First-principles data

r2SCAN predicts that Li2Na2STe (P4mm) has an energy of formation of -1.07 eV per atom.
AM05 predicts that AgCuMgSe4Si (I-4, No. 82) has an energy of formation of -0.49 eV per atom.
LDA predicts that PdSb2 (Pnnm, No. 58) has an energy of formation of -0.30 eV per atom.
r2SCAN gives In3Al2NP4 (Imm2) an energy of formation of -0.51 eV per atom.
r2SCAN predicts that Ca2Ni (I4/mcm) has an energy of formation of 0.03 eV per atom.
LDA gives Hg4Se5Zn (I-4, No. 82) (remark: doubtful: it includes the strain energy of another functional's geometry) an energy of formation of -0.29 eV per atom.
TPSS predicts that Mg2AgAlSe4 (I-42m) has an energy of formation of -0.97 eV per atom.
r2SCAN gives TaWRe2P4 (Fmm2) an energy of formation of -0.43 eV per atom.
r2SCAN+D3(BJ) predicts that Al2CdS4 (R-3m, No. 166) has an energy of formation of -1.14 eV per atom.
LDA gives Cd3GaSr (I4mm, No. 107) (remark: doubtful: it includes the strain energy of another functional's geometry) an energy of formation of -0.31 eV per atom.
PBEsol predicts that MgCdSe2 (R3m) has an energy of formation of -0.88 eV per atom.
r2SCAN gives PbPo (F-43m, No. 216) an energy of formation of -0.14 eV per atom.
HSE06 gives VTe2 (P-6m2) (remark: doubtful: it includes the strain energy of another functional's geometry) an energy of formation of -0.47 eV per atom.
optB88-vdW predicts that HfLi4S4 (I-42m, No. 121) has an energy of formation of -1.56 eV per atom.
LDA gives Al5Co2Cu (Pm, No. 6) (remark: doubtful: it includes the strain energy of another functional's geometry) an energy of formation of -0.30 eV per atom.
vdW-DF3-opt1 predicts that S2Se2SnW (P-3m1, No. 164) has an energy of formation of -0.37 eV per atom.